Computed values

Task: estimate the r²SCAN result for an In atom (bonded to 6 O; to 5 O without the defect; 2.60 Å from the defect) at interstitial H (charge -1; as a hydroxyl; nearest metals In at 2.6 Å, In at 2.6 Å, Ga at 2.7 Å, Zn at 2.8 Å and In at 3.1 Å) in amorphous In-Ga-Zn oxide (In:Ga:Zn = 3:1:2) (remark: such values missed their lab check, which had only other elements; a learned potential made the glass; it may ionize in a larger cell; metals trap two of the electrons, and in HSE06 such forms are almost never as stable as charge +1).
Answer: C_Q(¹¹⁵In) 126 MHz and asymmetry parameter of the nuclear quadrupole interaction 0.13

Q: What does r²SCAN give for an In atom (bonded to 5 O; 3.67 Å from the defect) at an O vacancy holding two H (charge 0; as two H on metals; the missing O was bonded to 3 In and 1 Ga; nearest metals Ga at 1.8 Å, In at 2.3 Å, In at 2.7 Å, In at 2.7 Å and In at 3.4 Å) in amorphous In-Ga-Zn oxide (In:Ga:Zn = 3:1:1) (remark: such values missed their lab check, which had only other elements; a learned potential made the glass)?
A: The C_Q(¹¹⁵In) is -301 MHz and the asymmetry parameter of the nuclear quadrupole interaction is 0.56.

Task: estimate the HSE06 on r2SCAN geometries result for an In atom (bonded to 6 O; 3.48 Å from the defect) at an O vacancy holding one H (charge -1; as H on metal; the missing O was bonded to 2 In and 1 Zn; nearest metals In at 1.8 Å, In at 1.8 Å, Zn at 2.0 Å, Ga at 3.0 Å and Ga at 3.4 Å) in InGaZnO₄ quenched into the amorphous state at 3 K ps⁻¹ (remark: such values missed their lab check, which had only other elements; a learned potential made the glass; metals trap two of the electrons, and in HSE06 such forms are almost never as stable as charge +1).
Answer: C_Q(¹¹⁵In) -150 MHz

Task: estimate the r²SCAN result for an In atom (bonded to 5 O; 3.14 Å from the defect) at interstitial H (charge -1; as a hydroxyl; nearest metals Zn at 2.6 Å, In at 2.8 Å, In at 2.9 Å, In at 3.1 Å and In at 3.1 Å) in a-In–Ga–Zn–O with cation ratio In:Ga:Zn = 5:1:3 (remark: such values missed their lab check, which had only other elements; a learned potential made the glass; metals trap two of the electrons, and in HSE06 such forms are almost never as stable as charge +1; includes a lasting rearrangement of the glass).
Answer: C_Q(¹¹⁵In) -186 MHz and asymmetry parameter of the nuclear quadrupole interaction 0.45